r²SCAN run on amorphous InGaO_x (In/Ga = 1/2), O atom (bonded to 1 In and 2 Ga; 3.22 Å from the defect) at interstitial H (charge -1; as H on metal; nearest metals In at 1.8 Å, Ga at 1.9 Å, Ga at 2.6 Å, In at 2.7 Å and Ga at 3.2 Å) (remark: not checked against measurements; a learned potential made the glass; usually not the lowest form at this charge; without the cell's charged background, about 0.2 eV higher per unit of positive charge; with the core hole its sign may differ) finished: initial-state O 1s binding-energy shift (relative to its element's mean in the defect-free film) = -0.49 eV, initial-state O 1s binding-energy shift (relative to the same atom without the defect) = 0.05 eV
transition-state theory on RPBE with r2SCAN+rVV10's prefactor run on isolated Ni adatom on Ag(111) at an A step (square microfacet) (remark: the same calculation in r2SCAN+rVV10 missed its lab check on barriers; functionals disagree on its spin; the prefactor is assumed, and may be tenfold off) finished: rate per path of descending the step by exchange (25 °C) = 9.2e+09 s⁻¹, rate per path of descending the step by exchange (100 °C) = 2.7e+10 s⁻¹, rate per path of descending the step by exchange (250 °C) = 9.4e+10 s⁻¹
HISS run on an O vacancy holding one H in amorphous In-Sn-Zn oxide (In:Sn:Zn = 3:1:2), mean over sites (remark: a learned potential made the glass; not checked against measurements) finished: reaction energy per H of filling the vacancy from H2 gas (negative if favourable) (charge 0 when empty and +1 when filled, Fermi level at the conduction band minimum) = -0.53 eV
r2SCAN+rVV10//rev-vdW-DF2 run on reaction CH3OH* → CH3* + OH* on Rh(211) precovered with 1.7 hfac per nm², 1.78 nm² cell, hfac: hexafluoroacetylacetonate (remark: the same calculation in rev-vdW-DF2 missed its lab check on clean surfaces' barriers; the layer has a lower arrangement that the search missed; the search may have missed a lower arrangement of the layer; any barrier to entering the layer is left out; the slab's lower magnetic state isn't used) finished: energy of the transition state relative to the gas-phase reactant = 0.15 eV